Simulation summary

Calculations on Cu6ZrSc (space group P4/mmm, #123) with PET-OMat-S (machine-learned potential) yield a formation energy of 0.03 eV per atom.
With SCAN, we obtain for NbRh4Al5 (space group P4/mmm) a formation energy of -1.14 eV per atom.
With r2SCAN, we obtain for HfAlYN2 (space group C2/m, #12) (remark: doubtful: it includes the strain energy of another functional's geometry) a formation energy of -1.33 eV per atom.
With SCAN+rVV10, we obtain for ZrNbAl4 (space group F-43m) a formation energy of -0.45 eV per atom.
With MS-PBEl, we obtain for PdRuHf2 (space group P4/mmm, #123) (remark: doubtful: it includes the strain energy of another functional's geometry) a formation energy of -0.74 eV per atom.
With r2SCAN, we obtain for ZnTi6Sb2 (space group P-62m, #189) a formation energy of -0.43 eV per atom.
Calculations on Au2BaGe2 (space group I4/mmm, #139) with r2SCAN yield a formation energy of -0.52 eV per atom.
With r2SCAN, we obtain for SrMgZn2 (space group R3m) a formation energy of -0.16 eV per atom.
Calculations on AlRhRuNb (space group I-4m2, #119) with r2SCAN-L yield a formation energy of -0.65 eV per atom.
Calculations on Cd4SiGeO8 (space group F-43m, #216) with PBEsol yield a formation energy of -1.55 eV per atom.
With r2SCAN, we obtain for GaSnO2 (space group R-3m) a formation energy of -1.53 eV per atom.
Calculations on Mg2CdO3 (space group P3m1, #156) with PBEsol yield a formation energy of -2.06 eV per atom.
With OFR2, we obtain for V6IrNi (space group Pm-3) a formation energy of -0.34 eV per atom.
With r2SCAN+SOC, we obtain for Zn2SnHgTe4 (space group C2/m, #12) (remark: doubtful: it includes the strain energy of another functional's geometry) a formation energy of -0.21 eV per atom.
With GAM, we obtain for Al2Cu3La (space group P6/mmm, #191) a formation energy of -0.15 eV per atom.
Calculations on RuRh2Ag (space group P4/mmm) with PBEsol yield a formation energy of 0.12 eV per atom.